Task: estimate the HSE06 hybrid DFT result for the (100) surface of SrCa2Zn2 (space group I4/mmm) (4.9 Å film).
Answer: work function 2.31 eV

Task: estimate the vdW-DF3-opt1 result for a 2D form of NbTeI₃ (space group P2/c, No. 13) (number of layers: 1).
Answer: calculated band gap 0.63 eV